Computed values

Q: What does rev-vdW-DF2//r2SCAN+rVV10 give for the etch step (*Ge)2(*GeH)Ge• + F2(g) → (*Ge)2(*GeH)GeF + F(g) (the dangling bond taking F from F2) on H/Ge(100)-(2×1) with H-Ge-Ge-H dimers (1.28 nm² cell) (remark: r2SCAN+rVV10 missed its lab check on barriers; no saddle was found; other bonds change too; semilocal DFT tends to lower or remove radicals' barriers)?
A: The overall barrier (largest rise from any state to a later one, desorption included) is 3.54 eV.

Q: What does r2SCAN give for the C-C pair (C_Si–C_Si) in 4H-SiC (P63mc, no. 186) (4H polytype, charge +1, C1 symmetry, atom: the defect's C with the shorter distance to its nearest C, with 3 C as neighbours)?
A: The on-site force constant (stiffest axis, with all other atoms held) is 30.6 eV/Å², the on-site force constant (middle axis, with all other atoms held) is 29.6 eV/Å² and the on-site force constant (softest axis, with all other atoms held) is 16.3 eV/Å².